Computed values

crystal & space group & functional & bulk modulus [GPa] & experimental value \\
\hline
CoNiCd$_{2}$ & P4/mmm, tetragonal & PBEsol & 143 & - \\
Pt & Fm$\bar{3}$m, cubic & PBEsol & 290 & bulk modulus = 275.3 GPa \\